DFT results

[r²SCAN] Cu2ZnSnTe2Se2 [C2]: bulk modulus = 57 GPa
[r²SCAN+rVV10] barium bismuth antimonide Ba2BiSb2 [Immm]: bulk modulus = 40 GPa